Crystal  Symmetry  System  Functional  Remark  Result  experiment
Mg₂SSe  P-4m2  I_Se, 1/8 substitution  DFT-PBEsol  doubtful  substitution energy E_sub 1.83 eV  -
Pt4Bi5P3  R3  -  DFT-PBE  -  DOS near EF (about ±0.4 eV) 0.340 states/eV per atom; mixing energy relative to PtP₂ and PtBi₂ in the Pa-3 structure 151.7 meV per atom  -
Co₂NiRuSi₈  I4/mmm  -  SCAN  doubtful: it includes the strain energy of another functional's geometry  enthalpy of formation -0.39 eV/atom  -
ScIn₄GaN₆  C2/m  V_N× (next to 1 Ga, 3 In and 2 Sc), 24-atom simulation cell, with respect to the elemental phases  MACE-MPA-0 (machine-learned potential)  -  energy of formation 1.78 eV  -
TiHfCN  P4/mmm  -  RPBE  doubtful: it includes the strain energy of another functional's geometry  enthalpy of formation -1.19 eV/atom  -
Al₄Se₃S  P3m1  Zn_Al (site 4 of 4), 1/16 substitution  PBE+D3(BJ)  doubtful: the moment doesn't fit the electron count, so bands are partly filled on this k-mesh  calculated largest spacing between adjacent energy levels near the Fermi level 0.806 eV; calculated electronic gap between occupied and empty levels 0.000 eV  -
SnSi₃  P-4m2  Ga_Sn, 1/8 substitution  MACE-MPA-0 (machine-learned potential)  -  substitution energy E_sub -0.20 eV  -
In₃AlGa₂P₃As₃  Cm  -  DFT-PBEsol  -  theoretical density 4.773 g/cm3; average nearest-neighbour interatomic distance 2.468 Å; lattice constant a 7.047 Å; cell length b 12.21 Å; unit cell dimension c 7.101 Å; conventional-cell β 109.3 °  -
SiSn  P3m1  P_Si (next to 1 Si and 3 Sn), 1/12 substitution  WC  -  DOS near EF (about ±0.4 eV) 0.236 states/eV per atom  -
SnPtS₂Se₂  Pm  ultrathin sheet, 2-layer slab  rev-vdW-DF2  -  calculated bandgap energy 0.81 eV  -
(110) zinc-blende GaN surface  -  20.7 Å thick film  HSE06@PBE  -  calculated smallest direct gap 2.817 eV  bulk GaN (zincblende, F-43m): band gap = 3.3 eV (0 K, direct)
(100) Sr₂TiSnO₆ surface  I4/m  5.7 Å thick film  DFT-PBE  -  surface energy σ 0.79 J m-2  -
Sn₂Ge₅Si  I-4  P_Si, 1/4 substitution  revPBE  doubtful: it includes the strain energy of another functional's geometry  substitution energy E_sub 0.25 eV  -
Sc₃CdC  Pm-3m  -  DFT-PBEsol  -  lattice constant a 4.516 Å; theoretical density 4.676 g/cm3; average nearest-neighbour interatomic distance 2.445 Å; average nearest-neighbor distance around Cd (CN = 12) 3.193 Å  -
(100) PtNiSi₂ surface  Pmn2₁  7.0 Å thick film  DFT-PBEsol  -  work function 4.94 eV  -
(110) HfSnS₄ surface  Imma  10.3 Å thick film  HSE06@PBE  -  calculated bandgap energy 1.98 eV  -
Pb₄SeS₃  Pm-3m  As_Se, 1/4 substitution  DFT-PBEsol  -  lattice constant a 5.940 Å; average bond length at the dopant site (6 nearest neighbors) 2.923 Å; relative change in mean atomic volume -0.887 %  -
InGaAl3As5  R3m  Zn substituting for In, 1 in 4  DFT-PBE  -  lattice constant a 4.087 Å; unit cell dimension c 50.44 Å; average bond length at the dopant site (4 nearest neighbors) 2.461 Å; relative change in mean atomic volume -1.467 %  -
Fe₉CoPt₂  P2/m  V_Fe× (site 6 of 6), 24-atom supercell  DFT-r2SCAN  -  largest host-atom relaxation distance 0.078 Å  -
(10-10) NiAs-type NiTe surface  -  6.9 Å thick film  DFT-PBEsol  -  DOS near EF (about ±0.2 eV) 0.542 states/eV per atom  -
SrCu₂Sb₂  P4/nmm  -  PBE+D3  -  DOS near EF (about ±0.4 eV) 0.281 states/eV per atom  -
NiCuAl  Imm2  (010) surface, 5.0 Å film  AM05  doubtful: it includes the strain energy of another functional's geometry  surface energy σ 2.36 J m-2  -
TiMoN₂  P6₃/mmc  W_Mo, 1/8 substitution  PET-MAD-S 1.6 (machine-learned potential)  -  substitution energy E_sub 0.30 eV  -
(100) ZrTiSi₂ surface  Pmn2₁  3.7 Å thick film  DFT-PBEsol  -  work function 4.09 eV  -